- Pd3S [Cmcm], r2SCAN structure, axes b < c < a: LAK + Boltzmann transport with a constant mean free path (remark: not checked against measurements) relative resistivity change in a transverse magnetic field (orbital effect, averaged over three axes, B times mean free path of 100 T nm) 4.3 %, relative resistivity change in a transverse magnetic field (orbital effect, averaged over three axes, B times mean free path of 1000 T nm) 71 %, relative resistivity change from orbital motion in a longitudinal magnetic field, averaged over three axes at Bℓ = 100 T nm 2.0 %, relative resistivity change from orbital motion in a longitudinal magnetic field, averaged over three axes at Bℓ = 1000 T nm 30 %
- the reaction CpH* → (Cp)* + H* on Si-terminated MnP-type RhSi(011) (axes b < a < c): r2SCAN+rVV10//rev-vdW-DF2 (remark: not checked against measurements) reaction energy at infinite separation of the adsorbed species 0.51 eV
- hydroxylated α-Al2O3(0001), with 15.3 bridging OH per nm², reaction O-H* + InMe3 → O-InMe2* + CH4 (first ligand exchange), 1.37 nm² cell: transition-state theory on rev-vdW-DF2//r2SCAN+rVV10 (remark: r2SCAN+rVV10 missed its lab check on barriers) log k (base 10, s⁻¹) referenced to the adsorbed state, T = 300 °C 5.0, log k (base 10, s⁻¹) referenced to the adsorbed state, T = 400 °C 6.2
- the reaction cyclo[CH2CH2CH2CH2CH2]* → cyclo[CH2CH2CH2CH2CH]* + H* on Al/Sc-terminated Al3Sc(111): harmonic transition-state theory on r2SCAN+rVV10//rev-vdW-DF2 (remark: the same calculation in rev-vdW-DF2 missed its lab check on barriers) log10(kf/s⁻¹) at 200 °C 2.1, log10(kf/s⁻¹) at 300 °C 3.9, log10(kf/s⁻¹) at 400 °C 5.2, log10(k_rev/s⁻¹) at 300 °C, per site at unit coverages 4.2, base-10 logarithm of the reactive sticking coefficient at 300 °C -8.4
- anatase titania [#141], Cu on the Ti site (Cu_Ti), charge +1, spin 2, about Cs symmetry, nucleus: Cu with 6 O at 1.94 to 2.04 Å, part of the defect and with the most spin: PBEsol on HSE06 geometries (remark: a lower, rearranged state exists) Voronoi atomic spin population ρ 0.938 electrons
- bixbyite indium sesquioxide [#206], migration of the Na interstitial, path: the lowest for long-range travel, charge +1: DFT-r2SCAN (remark: not checked against measurements) activation barrier for hopping 1.23 eV
- gas-phase reaction SiH3(NiPr2) + HF → SiH2F(NiPr2) + H2: transition-state theory on ωB97M-V//PBE0-D3(BJ) (remark: not checked against measurements; the barrier from the reactants' complex may be much higher) base-10 logarithm of the per-molecule reaction rate in s⁻¹ at 200 °C and p(co-reactant) = 100 Pa -8.9, base-10 logarithm of the per-molecule reaction rate in s⁻¹ at 300 °C and p(co-reactant) = 100 Pa -7.0, base-10 logarithm of the per-molecule reaction rate in s⁻¹ at 400 °C and p(co-reactant) = 100 Pa -5.6
- the gas-phase dissociative electron attachment e⁻ + Se(iPr)Cl → Se(iPr)⁻ + Cl: CCSD(T)//ωB97X-D3(BJ) (remark: not checked against measurements) thermochemical threshold Eth(0 K) 0.78 eV
- gaseous W(CO)2, name: dicarbonyltungsten: r2SCAN-D4//ωB97X-D3(BJ) (remark: not checked against measurements; a ground state's spin is unsure) adiabatic ionisation potential (AIP) 7.50 eV
- the gas-phase dissociation Ge(NHMe)4 → Ge(NHMe)3 + NHMe: PBE0-D3(BJ)//ωB97X-D3(BJ) (remark: not checked against measurements) energy required to break the bond at T = 0 K 3.23 eV
- ZrSiO4 [I41/amd], vacancy of O next to a vacancy of Si, charge -2, atom: O with 2 Zr at 1.92 to 2.02 Å, 1.7 Å from the defect: HSE06 ΔSCF on r2SCAN geometries (remark: such values missed their lab check) O 1s core-level shift relative to the perfect crystal -2.89 eV
- defect-free O site near the all-amorphous interface of Al₂O₃ on InGaZnO₄, 3.2 Å into the amorphous Al2O3 from interface 1, total charge +1, reaction: O-H → H on another O, sought towards the channel's middle: HSE06 + transition-state theory with a kT/h prefactor (remark: one path at one site in one model; the products have a lower arrangement; not checked against measurements) log10 kr (s⁻¹, ZPE-corrected, T = 125 °C) 5.5, log10 kr (s⁻¹, ZPE-corrected, T = 400 °C) 8.8